Computed values

compound	space group	case	theory	remark	result
monoclinic As2Se3	P21/c	Si on Se's site, on the 4e site with 2 As neighbours at a mean 2.43 Å	HSE06	-	maximum stable charge state 2 e; minimum stable charge state -2 e
reaction Si2Cl6* → 2 SiCl3* on Ni/Si-terminated NiSi(111) precovered with 2.6 Si per nm²	-	lateral cell area: 1.16 nm²	RPBE//rev-vdW-DF2	only an estimate, as no saddle converged	ETS − E(gas-phase reactant) 1.95 eV